formula & system & theory & remark & O-H distance in the transition state (breaking bond) [Å] & magnitude of the transition state's imaginary frequency (rigid slab) [cm-1] & net Bader charge on the adsorbate in the transition state [e] & zero-point correction to the forward barrier [eV] \\
\hline
elementary step HCOOH* → HCOO* + H* on Ir(111) precovered with 1.9 cyclopentadienyl groups per nm² & lateral cell area: 1.61 nm² & rev-vdW-DF2 & the layer has a lower arrangement that the search missed & 1.30 & 881 & -0.27 & -0.15 \\